Computed values

We ran BLYP on a hexagonal RuCu(11-20) slab (space group P-6m2) (7.8 Å film) (remark: doubtful) and found that its density of states within about 0.2 eV of the Fermi level is 1.339 states/eV per atom.

When the (110) surface of Rh2ZnGe (space group P4/mmm) (8.5 Å film) is calculated with LDA (remark: doubtful), the density of states within about 0.2 eV of the Fermi level is 0.444 states/eV per atom.

When a slab model of the (001) surface of RhPt3In (about 8 Å thick ({110} on the underlying tetragonal axes), with Ga for the outermost In) is calculated with optPBE-vdW, the density of states within about 0.2 eV of the Fermi level is 1.131 states/eV per atom.

When a tetragonal MoCoGa(100) slab (space group I4mm) (11.0 Å film) is calculated with vdW-DF2, the density of states within about 0.2 eV of the Fermi level is 0.912 states/eV per atom, the spin polarisation near the Fermi level is -9.17 % and the largest spin moment on one atom is 1.003 μB.

We ran PBEsol on hexagonal Mg4Ir2GeSi (space group P-6m2) and found that its density of states within about 0.2 eV of the Fermi level is 0.254 states/eV per atom, its shear modulus (Hill average) is 67.82 GPa, its Young's modulus (Hill average) is 169.7 GPa, its elastic constant C11 is 249.4 GPa, its elastic constant C12 is 121.1 GPa and its elastic constant C13 is 47.78 GPa.

When orthorhombic Ca2Cu3O5 (space group Cmmm) is calculated with WC, the density of states within about 0.2 eV of the Fermi level is 0.302 states/eV per atom.

We ran r2SCAN on a hexagonal Co3PdNi2(11-20) slab (space group P-6m2) (3.8 Å film) and found that its density of states within about 0.2 eV of the Fermi level is 0.786 states/eV per atom, its spin polarisation near the Fermi level is -65.75 % and its largest spin moment on one atom is 2.214 μB.

When a (0001) film of Co (about 10 Å thick) is calculated with MS1, the density of states within about 0.2 eV of the Fermi level is 0.730 states/eV per atom, the spin polarisation near the Fermi level is -60.70 % and the largest spin moment on one atom is 1.818 μB.

We ran r2SCAN on a rhombohedral Cu7In6(10-11) slab (space group R-3m) (8.9 Å film) and found that its density of states within about 0.2 eV of the Fermi level is 0.287 states/eV per atom.

When a slab model of the (100) surface of Mg2LaZn2 (about 9 Å thick (on the ordered crystal's own axes), with Y for the outermost La) is calculated with LDA+SOC, the density of states within about 0.2 eV of the Fermi level is 0.740 states/eV per atom.

We ran r²SCAN+SOC on an orthorhombic VMo2(001) slab (space group Cmcm) (13.0 Å film) and found that its density of states within about 0.2 eV of the Fermi level is 0.755 states/eV per atom.

We ran r2SCAN on orthorhombic Ca2MgNi2 (space group Immm) and found that its density of states within about 0.2 eV of the Fermi level is 0.470 states/eV per atom.

When the (001) surface of Na6MgSn2 (space group C2/m) (9.2 Å film) is calculated with PBEsol, the density of states within about 0.2 eV of the Fermi level is 0.136 states/eV per atom.

We ran LDA on a rhombohedral Ge5Si4C(11-20) slab (space group R3m) (5.7 Å film) and found that its density of states within about 0.2 eV of the Fermi level is 0.235 states/eV per atom.

We ran r²SCAN+rVV10 on Mg5Ni (space group P4/mmm) and found that its density of states within about 0.2 eV of the Fermi level is 0.394 states/eV per atom.

When a tetragonal Ba9Ga4(101) slab (space group I4/m) (10.4 Å film) is calculated with r2SCAN, the density of states within about 0.2 eV of the Fermi level is 0.903 states/eV per atom.